With HSE06, we obtain for InGaTe in P3m1 a ΔHf of -0.18 eV/atom.
Calculations on monoclinic P4SeTe5 in C2/m, monoclinic with LDA yield a ΔHf of 0.15 eV/atom.
With PBEsol, we obtain for rhombohedral BaRuF6 in R-3m, rhombohedral a ΔHf of -2.61 eV/atom.
Calculations on TaPdCu in P-6m2 with HSE06 yield a ΔHf of -0.19 eV/atom.
With r2SCAN, we obtain for La2CuNiSb2 in P-6m2 a ΔHf of -0.94 eV/atom.
Calculations on hexagonal tantalum monocarbide in P-62m, hexagonal with PET-OMat-S (machine-learned potential) yield a ΔHf of -0.20 eV/atom. When TaC (NaCl type, Fm-3m) is measured, the formation enthalpy is -34.2 kcal/mol, or -0.742 eV/atom (298 K).
Calculations on orthorhombic CaPtH4 in Immm, orthorhombic with LDA yield a ΔHf of -0.62 eV/atom.
With PBEsol, we obtain for Li2ReCl6 in R-3 (remark: doubtful: it includes the strain energy of another functional's geometry) a ΔHf of -1.25 eV/atom.
With MACE-MPA-0+D3(BJ) (machine-learned potential), we obtain for SrNb2O6 in C2/m a ΔHf of -2.96 eV/atom.
Calculations on Mg2Zn5S7 in R3m with PBEsol+D3(BJ) yield a ΔHf of -1.02 eV/atom.
Calculations on tetragonal Hg5Cu in P4/mmm, tetragonal with PBEsol yield a ΔHf of 0.08 eV/atom.
Calculations on trigonal WSn2S5Te in P3m1, trigonal with r2SCAN+D3(BJ) yield a ΔHf of -0.35 eV/atom.
Calculations on tetragonal Ba2ZnGa in P4/mmm, tetragonal with mBEEF yield a ΔHf of -0.24 eV/atom.
Calculations on hexagonal HfZrPtN in P-6m2, hexagonal with HSE06 (remark: doubtful: it includes the strain energy of another functional's geometry) yield a ΔHf of -1.30 eV/atom.
Calculations on CdZn2S2Se in Cmc21 with r2SCAN yield a ΔHf of -0.90 eV/atom.
With vdW-DF3-opt2, we obtain for tetragonal Li2PbGeS4 in I-42m, tetragonal a ΔHf of -0.95 eV/atom.